## lone W adatom on an Ge-doped W(110) surface (1/4 of top-layer sites substituted)
r²SCAN+rVV10 results
remark: the added element's arrangement is assumed
shortest distance to an W atom at the most stable adsorption site: 2.44 Å
adatom z coordinate at its ground-state site, with the clean surface's topmost atom at z = 0: 1.29 Å
net atomic charge from Bader analysis at the most stable site: -0.16 e
Hirshfeld spin moment (absolute value) of the adsorbed atom at its global-minimum adsorption site: 0.00 μB